[DFT (PBEsol)] TlGaAl3O8 in Cm: E_form = -2.2 eV/atom